DFT results

According to r²SCAN+U, with HSE06's ε∞, jacobsite (manganese ferrite) has a static permittivity of 16.5. In experiments on it, the static permittivity is 9.3 (polycrystal, 298 K). At the r²SCAN+D3 level, CaNb2O6 (Pbcn) shows a static permittivity of 18.5. As measured, it has a static permittivity of 22.8 (298 K, component 11, at 5-500 kHz). According to r²SCAN0, wurtzite beryllium oxide has a static permittivity of 6.7. As measured, it has a static permittivity of 6.6 (at 10 GHz). At the B3LYP level, rhombohedral boron carbide shows a static permittivity of 8.1. Experiment gives it a static permittivity of 10 (rhombohedral). At the PBE0 level, zinc-blende ZnS (F-43m) shows a static permittivity of 8.3. In the lab, ZnS (F-43m) shows a static permittivity of 8.1 (zincblende). According to r²SCAN+D3, MgTe2O5 (Pbcn, No. 60) has a static permittivity of 14.7. In experiments on MgTe2O5 (Pbcn), the static permittivity is 10.5 (ceramic, at 5.3 GHz). According to r²SCAN+D3, Mo10Ag6O33 (P-1, No. 2) has a static permittivity of 17.1. In experiments on it, the static permittivity is 14 (ceramic, microwave frequency, sintered at 500 °C). At the r²SCAN+rVV10, with HSE06's ε∞ level, nickel tantalate (P42/mnm, No. 136) shows a static permittivity of 28.5. Measurements on NiTa2O6 (P42/mnm) find a static permittivity of 25 (ceramic, at microwave frequency). According to r²SCANh, wurtzite ZnO (P63mc) has a static permittivity of 8.4. When ZnO (P63mc) is measured, the static permittivity is 9 (300 K, bulk material). At the r²SCAN+rVV10, with PBEsol+U's ε∞ level, Nb2Co4O9 (P-3c1, No. 165) shows a static permittivity of 21.6. Experimentally, it has a static permittivity of 11 (ceramic, microwave frequency). According to r²SCAN+D3, silver iodide (F-43m, No. 216) has a static permittivity of 6.4. Measurements on it find a static permittivity of 10 (sphalerite). According to HSE06, double perovskite TaAlCa2O6 has a static permittivity of 21.8. Measurements on Ca(Al0.5Ta0.5)O3 (alloy, perovskite, P21/c) find a static permittivity of 20 (ceramic, microwave frequency).